Calculated properties

Compound & Space group & Case & Method & Remark & Result \\
\hline
outward diffusion of F at the Co/Si-terminated CoSi(100) surface & - & the most weakly bound atom of an adsorbed layer of 5.1 F atoms/nm² (4 per cell), with the others left on the surface, from its most stable site 2.15 to 4.3 Å deep to that up to 2.15 Å deep & BEEF-vdW on rescaled rev-vdW-DF2 geometries & not checked against measurements; metastable, as a structure with a displaced host atom lies lower; the saddle leads to a state with a displaced host atom; not the effective barrier, as the route passes a lower minimum that would trap the atom & transition-state energy relative to the initial state, excluding zero-point energy 0.50 eV \\
Q³ α-cristobalite SiO$_{2}$(101) surface (4.9 SiOH nm⁻²) & - & band of the C-H stretch of CH2 bonded to C and N (mixed with the antisymmetric C-H stretch of CH2 bonded to two C; the highest in wavenumber of 3 such; one mode per cell) at the reacting site after the step O-H* + SiMe3(NC4H8) → O-SiMe2(NC4H8)* + CH4, in-plane cell area of 1.6 nm² & DFT (PBEsol) & such values missed their lab check in r2SCAN+rVV10; the product may have lower forms & band position (harmonic approximation) 3032 1/cm \\
unsupported ultrathin film of rutile-phase TiO$_{2}$ (P42/mnm) consisting of 6 cation planes parallel to (110) & - & 2x1 cell, bare film, Si-doped at 1 Ti sites, cell area 38 Å², dopants in the 2nd cation layer & r²SCAN+rVV10 & not checked against measurements & solution energy (taking up α-cristobalite and giving off rutile TiO2) 0.987 eV per Si; vacuum-level offset of the doped film minus that of the undoped film (dopant-side face relative to the opposite face) 0.11 eV \\
tetragonal HfSiO$_{4}$ & I4$_{1}$/amd, No. 141 & N$_{\mathrm{O}}$–N$_{\mathrm{O}}$, charge -1, spin 1/2, about C1 symmetry, nucleus: N with 1 Si at 1.70 Å and 2 Hf at 2.14 to 2.24 Å, part of the defect and with the most spin & HSE06 hybrid DFT & this charge is never the stable one & ¹⁴N Fermi contact hyperfine constant 22.1 MHz; ¹⁴N dipolar HFCC A$_{dip}$ (A∥ = A$_{iso}$ + 2A_dip) 34.8 MHz; C$_{Q}$(¹⁴N) 5.35 MHz; electric field gradient asymmetry parameter 0.28; atomic spin population (Voronoi partitioning) 0.760 electrons; site-projected net spin of s character (PAW sphere) 0.017 electrons \\